Simulation summary

According to DFT (r2SCAN), an Ag_{Au} center (site 2 of 5) in InZnAu14 (space group No. 123) (1-in-28 replacement) has a substitution energy E_sub of -0.23 eV.

At the PET-MAD-S 1.6 (machine-learned potential) level, Ga2Ag2Mg2Ba(10-11) surface (space group No. 166) (3.9 Å thick film) shows a γ_surf of 0.93 J m-2.

According to r2SCAN+rVV10, a Pb_{Ga} center (site 3 of 4) in Ga4B3As7 (space group No. 8) (1-in-12 replacement) has a calculated max. energy gap near E_F of 0.232 eV and a calculated energy gap between occupied and unoccupied states of 0.000 eV.

At the PET-MAD-S 1.6 (machine-learned potential) level, the (11-20) surface of HfPd2P2 (space group P-3m1) (7.8 Å film) shows a γ_surf of 1.26 J m-2.

According to DFT-PBEsol, a Mn_{Cu} center (site 1 of 3) in Sn6Cu5Co (space group No. 148) (1-in-20 replacement) (remark: doubtful) has a spin polarisation near the Fermi level of -0.51 % and a net spin magnetization integrated over the cell of 2.596 μ_B.

According to DFT-PBEsol, a neutral Fe vacancy in FeGa4 (space group Im-3m) (25-atom cell, Fe-rich) has a ΔE_f of 1.24 eV.

According to DFT (r2SCAN), a Fe_{Be} center in BeO (space group No. 136) (1-in-16 replacement) has a cell length a of 4.671 Å, a c of 2.736 Å, an avg. dopant–NN distance (4 neighbors) of 1.931 Å and a relative change in volume per atom of 4.474 %.

According to MACE-MPA-0 (machine-learned potential), the (100) surface of Mg4RhNi (space group I422) (9.3 Å film) has a γ_surf of 1.25 J m-2.

At the optB88-vdW level, a Sn_{In} center (site 2 of 3) in AlGa3In3Sb7 (space group No. 8) (1-in-9 replacement) shows a calculated energy gap between occupied and unoccupied states of 0.000 eV.

At the DFT-PBEsol level, a Vac_{La}⁰ center (5-fold site) in La3NPBi (space group No. 11) (24-site supercell) shows a DOS within ~0.4 eV of E_F of 0.554 states/eV per atom.

According to GAM, a P_{N} center in Zn2Mo3N (space group No. 213) (1-in-4 replacement) has a substitution energy E_sub of -0.10 eV.

According to r2SCAN+D3(BJ)-ATM, HfTi5C3 (space group C2/m) has a DOS within ~0.4 eV of E_F of 0.598 states/eV per atom.

According to SOGGA11, In6GaPAs6 (space group P1) has a calculated energy gap between occupied and unoccupied states of 0.000 eV.

According to GAM, MnTlAsI6 (space group No. 149) has a magnetic moment per atom of 0.56 μB per atom.

At the DFT-PBEsol level, V2ScB6 (space group No. 191) shows an elastic stiffness constant C33 of 439.1 GPa, an elastic stiffness constant C44 of 247.7 GPa, a Poisson's ratio (Hill) of 0.140, a v_L (polycrystal) of 11.19 km s⁻¹, a S-wave velocity of the polycrystalline material of 7.237 km s⁻¹ and a θ_D from elastic constants of 1170 K.

According to r2SCAN+SOC, Cu3Ag5(100) surface (space group No. 107) (9.9 Å thick film) has a DOS within ~0.2 eV of E_F of 0.285 states/eV per atom.